First-principles data

formula; case; method; remark; result
reaction Mo((CH3)3CN)2(N(CH3)2)2(NH2)* → Mo((CH3)3CN)2(N(CH3)2)(NH2)* + N(CH3)2* on Mo/N-terminated β-Mo2N(001); -; harmonic transition-state theory on optB88-vdW//rev-vdW-DF2; the same calculation in rev-vdW-DF2 missed its lab check on barriers; "log10 of the forward rate constant in s⁻¹ (200 °C) 11.5; log10 of the forward rate constant in s⁻¹ (300 °C) 11.8; log10 of the forward rate constant in s⁻¹ (400 °C) 12.0; log10 of the backward rate constant in s⁻¹ (300 °C, per site at unit coverages) -5.6"
the reaction Al(dmap)Cl* → AlCl* + dmap* on Al-terminated θ-CuAl2(001); dmap: 1-dimethylamino-2-propoxide; harmonic transition-state theory on RPBE//rev-vdW-DF2; DFT didn't follow the whole path; "log10 of the forward rate constant in s⁻¹ (200 °C) -2.2; log10 of the forward rate constant in s⁻¹ (300 °C) 0.4; log10 of the forward rate constant in s⁻¹ (400 °C) 2.2; log10 of the backward rate constant in s⁻¹ (300 °C, per site at unit coverages) 6.0"
AlH(CH3)2* → Al(CH3)2* + H* on Al-precovered Al/Sc-terminated Al3Sc(111) (16.4 Al/nm²); 1.16 nm² of surface per periodic cell; harmonic transition-state theory on optB88-vdW//rev-vdW-DF2; "the same calculation in rev-vdW-DF2 missed its lab check on clean surfaces' barriers; the surface itself rearranges; the layer rearranges into a lower form than its reference; an adsorbed state may be short-lived; the barrier may be too high, as the path starts above the reactants' lowest state; counts from the reactant's rearranged layer"; "log10 of the forward rate constant in s⁻¹ (200 °C) 8.5; log10 of the forward rate constant in s⁻¹ (300 °C) 9.4; log10 of the forward rate constant in s⁻¹ (400 °C) 10.0; log10 of the backward rate constant in s⁻¹ (300 °C, per site at unit coverages) 10.1"
the reaction CH2C(O)O* → CHC(O)O* + H* on Ru(10-11); -; harmonic transition-state theory on optB88-vdW//rev-vdW-DF2; the same calculation in rev-vdW-DF2 missed its lab check on barriers; "log10 of the forward rate constant in s⁻¹ (200 °C) 6.8; log10 of the forward rate constant in s⁻¹ (300 °C) 8.0; log10 of the forward rate constant in s⁻¹ (400 °C) 8.9; log10 of the backward rate constant in s⁻¹ (300 °C, per site at unit coverages) 7.5"
CCHCHC(C)O(a) → CCHCHCC(a) + O(a) on the Rh(211) facet; -; harmonic transition-state theory on RPBE//rev-vdW-DF2; -; "log10 of the forward rate constant in s⁻¹ (200 °C) -1.9; log10 of the forward rate constant in s⁻¹ (300 °C) 0.8; log10 of the forward rate constant in s⁻¹ (400 °C) 2.7; log10 of the backward rate constant in s⁻¹ (300 °C, per site at unit coverages) 0.9"
the reaction CHCHC* → CHC* + CH* on Ir(211); -; harmonic transition-state theory on optB88-vdW//rev-vdW-DF2; the same calculation in rev-vdW-DF2 missed its lab check on barriers; "log10 of the forward rate constant in s⁻¹ (200 °C) -1.5; log10 of the forward rate constant in s⁻¹ (300 °C) 1.1; log10 of the forward rate constant in s⁻¹ (400 °C) 2.9; log10 of the backward rate constant in s⁻¹ (300 °C, per site at unit coverages) -0.5"
the reaction CH3CH(CH2)NC(CH3)NC(CH2)CH2* → CH3C(N)NC(CH2)CH2* + CH3CHCH2* on Cu(111); -; harmonic transition-state theory on optB88-vdW//rev-vdW-DF2; the same calculation in rev-vdW-DF2 missed its lab check on barriers; "log10 of the forward rate constant in s⁻¹ (200 °C) 0.6; log10 of the forward rate constant in s⁻¹ (300 °C) 2.9; log10 of the forward rate constant in s⁻¹ (400 °C) 4.6; log10 of the backward rate constant in s⁻¹ (300 °C, per site at unit coverages) 4.8"
breakup of surface-bound CH2NH into an adsorbed CHNH fragment and one hydrogen adatom on the scandium/silicon-terminated (010) face of ScSi (c the shortest axis, b the longest); -; harmonic transition-state theory on rev-vdW-DF2; this method missed its lab check on barriers; "log10 of the forward rate constant in s⁻¹ (200 °C) 6.6; log10 of the forward rate constant in s⁻¹ (300 °C) 7.7; log10 of the forward rate constant in s⁻¹ (400 °C) 8.6; log10 of the backward rate constant in s⁻¹ (300 °C, per site at unit coverages) 6.8; log10 of the reaction probability per collision from the gas (300 °C) 0.0"
the reaction CH3CH* → CH2CH* + H* on Si-terminated PtSi(011) (axes b < a < c); -; harmonic transition-state theory on RPBE//rev-vdW-DF2; -; "log10 of the forward rate constant in s⁻¹ (200 °C) 10.9; log10 of the forward rate constant in s⁻¹ (300 °C) 11.2; log10 of the forward rate constant in s⁻¹ (400 °C) 11.5; log10 of the backward rate constant in s⁻¹ (300 °C, per site at unit coverages) 3.9"
reaction Mo(Cp)* → Mo* + (Cp)* on Mo(321); -; harmonic transition-state theory on r2SCAN+rVV10//rev-vdW-DF2; the same calculation in rev-vdW-DF2 missed its lab check on barriers; "log10 of the forward rate constant in s⁻¹ (200 °C) 8.0; log10 of the forward rate constant in s⁻¹ (300 °C) 8.9; log10 of the forward rate constant in s⁻¹ (400 °C) 9.5; log10 of the backward rate constant in s⁻¹ (300 °C, per site at unit coverages) 7.7"
splitting of an adsorbed C2H2 molecule into 2 CH adspecies on W(110); -; harmonic transition-state theory on optB88-vdW//rev-vdW-DF2; the same calculation in rev-vdW-DF2 missed its lab check on barriers; "log10 of the forward rate constant in s⁻¹ (200 °C) 2.4; log10 of the forward rate constant in s⁻¹ (300 °C) 4.3; log10 of the forward rate constant in s⁻¹ (400 °C) 5.7; log10 of the backward rate constant in s⁻¹ (300 °C, per site at unit coverages) 1.3; log10 of the reaction probability per collision from the gas (300 °C) 0.0"
the reaction CH2NC* → CH2* + CN* on Ni/Si-terminated NiSi(111); -; harmonic transition-state theory on r2SCAN+rVV10//rev-vdW-DF2; "the same calculation in rev-vdW-DF2 missed its lab check on barriers; the surface itself rearranges"; "log10 of the forward rate constant in s⁻¹ (200 °C) -1.6; log10 of the forward rate constant in s⁻¹ (300 °C) 1.1; log10 of the forward rate constant in s⁻¹ (400 °C) 3.1; log10 of the backward rate constant in s⁻¹ (300 °C, per site at unit coverages) -2.5"
CH3CH2CH2C* → CH3CH2CHC* + H* on the Si-terminated tetragonal WSi2(112) surface; -; harmonic transition-state theory on rev-vdW-DF2; this method missed its lab check on barriers; "log10 of the forward rate constant in s⁻¹ (200 °C) 3.0; log10 of the forward rate constant in s⁻¹ (300 °C) 4.8; log10 of the forward rate constant in s⁻¹ (400 °C) 6.1; log10 of the backward rate constant in s⁻¹ (300 °C, per site at unit coverages) 5.1"
the reaction NHNH* → NHN* + H* on N-terminated ε-TaN(10-11); -; harmonic transition-state theory on optB88-vdW//rev-vdW-DF2; the same calculation in rev-vdW-DF2 missed its lab check on barriers; "log10 of the forward rate constant in s⁻¹ (200 °C) 0.5; log10 of the forward rate constant in s⁻¹ (300 °C) 2.7; log10 of the forward rate constant in s⁻¹ (400 °C) 4.3; log10 of the backward rate constant in s⁻¹ (300 °C, per site at unit coverages) -1.7; log10 of the reaction probability per collision from the gas (300 °C) 0.0"
CH2CHCCH(ads) → CH2CHCC(ads) + H(ads) on Al-terminated Al3Ta(110); -; harmonic transition-state theory on r2SCAN+rVV10//rev-vdW-DF2; the same calculation in rev-vdW-DF2 missed its lab check on barriers; "log10 of the forward rate constant in s⁻¹ (200 °C) 1.5; log10 of the forward rate constant in s⁻¹ (300 °C) 3.6; log10 of the forward rate constant in s⁻¹ (400 °C) 5.1; log10 of the backward rate constant in s⁻¹ (300 °C, per site at unit coverages) 4.9; log10 of the reaction probability per collision from the gas (300 °C) 0.0"
the reaction IrCp(CO)2* → Ir(cyclo[CCHCHCHCH])(CO)2* + H* on Al/Ir-terminated IrAl(110); -; harmonic transition-state theory on optB88-vdW//rev-vdW-DF2; the same calculation in rev-vdW-DF2 missed its lab check on barriers; "log10 of the forward rate constant in s⁻¹ (200 °C) 5.5; log10 of the forward rate constant in s⁻¹ (300 °C) 6.7; log10 of the forward rate constant in s⁻¹ (400 °C) 7.6; log10 of the backward rate constant in s⁻¹ (300 °C, per site at unit coverages) 2.5; log10 of the reaction probability per collision from the gas (300 °C) 0.0"
CH3N* → CH2N* + H* on the Si-terminated tetragonal MoSi2(112) surface; -; harmonic transition-state theory on r2SCAN+rVV10//rev-vdW-DF2; "the same calculation in rev-vdW-DF2 missed its lab check on barriers; the surface itself rearranges; the barrier may be too low, as DFT didn't follow the whole path"; "log10 of the forward rate constant in s⁻¹ (200 °C) -1.5; log10 of the forward rate constant in s⁻¹ (300 °C) 1.0; log10 of the forward rate constant in s⁻¹ (400 °C) 2.8; log10 of the backward rate constant in s⁻¹ (300 °C, per site at unit coverages) 1.9"
reaction MoH* + H* → Mo* + H2* on Si-terminated Mo3Si(110); -; harmonic transition-state theory on RPBE//rev-vdW-DF2; "the saddle is only one stage's, and another may be higher; DFT didn't follow the whole path"; "log10 of the forward rate constant in s⁻¹ (200 °C, per site at unit coverages) 6.2; log10 of the forward rate constant in s⁻¹ (300 °C, per site at unit coverages) 7.5; log10 of the forward rate constant in s⁻¹ (400 °C, per site at unit coverages) 8.4; log10 of the backward rate constant in s⁻¹ (300 °C, per site at unit coverages) 7.6"
formation of SiI2N(CH3)2* and an adsorbed iodine atom from SiI3N(CH3)2* on silicon-terminated C49-type TiSi2(021) (Miller indices for a < c < b); -; harmonic transition-state theory on RPBE//rev-vdW-DF2; the reactant is unbound in this method, so this means little; "log10 of the forward rate constant in s⁻¹ (200 °C) 12.0; log10 of the forward rate constant in s⁻¹ (300 °C) 12.2; log10 of the forward rate constant in s⁻¹ (400 °C) 12.4"
the reaction Si3H8* → SiH3SiH2SiH2* + H* on Si-terminated CoSi2(111) precovered with 16.1 Si per nm²; 1.12 nm² cell; harmonic transition-state theory on rev-vdW-DF2; this method missed its lab check on clean surfaces' barriers; "log10 of the forward rate constant in s⁻¹ (200 °C) 7.1; log10 of the forward rate constant in s⁻¹ (300 °C) 7.9; log10 of the forward rate constant in s⁻¹ (400 °C) 8.6; log10 of the backward rate constant in s⁻¹ (300 °C, per site at unit coverages) 0.6; log10 of the reaction probability per collision from the gas (300 °C) -4.6"
the reaction Co(CH3)Cl* + H* → CoCl* + CH4* on Co(0001); -; harmonic transition-state theory on optB88-vdW//rev-vdW-DF2; "the same calculation in rev-vdW-DF2 missed its lab check on barriers; the saddle is only one stage's, and another may be higher; DFT didn't follow the whole path"; "log10 of the forward rate constant in s⁻¹ (200 °C, per site at unit coverages) 5.5; log10 of the forward rate constant in s⁻¹ (300 °C, per site at unit coverages) 7.0; log10 of the forward rate constant in s⁻¹ (400 °C, per site at unit coverages) 8.1; log10 of the backward rate constant in s⁻¹ (300 °C, per site at unit coverages) 5.4"
CH3CHCHC(ads) → CH2CHCHC(ads) + H(ads) on Al-terminated γ-TiAl(110); -; harmonic transition-state theory on r2SCAN+rVV10//rev-vdW-DF2; "the same calculation in rev-vdW-DF2 missed its lab check on barriers; the slab's lower magnetic state isn't used"; "log10 of the forward rate constant in s⁻¹ (200 °C) 0.7; log10 of the forward rate constant in s⁻¹ (300 °C) 2.8; log10 of the forward rate constant in s⁻¹ (400 °C) 4.2; log10 of the backward rate constant in s⁻¹ (300 °C, per site at unit coverages) 1.2"
reaction TiBr* + H* → Ti* + HBr* on Al-terminated Al3Ti(110); -; harmonic transition-state theory on rev-vdW-DF2; "this method missed its lab check on barriers; the program warned about an electronic state; a lower minimum lies just before the saddle; the saddle is mainly another motion than the bond's breaking"; "log10 of the forward rate constant in s⁻¹ (200 °C, per site at unit coverages) -11.9; log10 of the forward rate constant in s⁻¹ (300 °C, per site at unit coverages) -7.4; log10 of the forward rate constant in s⁻¹ (400 °C, per site at unit coverages) -4.2"
reaction Ru(chd)(CO)* → Ru(CO)* + chd* on Al-terminated RuAl(100); chd: 1,3-cyclohexadiene; harmonic transition-state theory on rev-vdW-DF2; "this method missed its lab check on barriers; only an estimate, as no saddle converged"; "log10 of the forward rate constant in s⁻¹ (200 °C) -5.0; log10 of the forward rate constant in s⁻¹ (300 °C) -1.6; log10 of the forward rate constant in s⁻¹ (400 °C) 0.8; log10 of the backward rate constant in s⁻¹ (300 °C, per site at unit coverages) 3.8"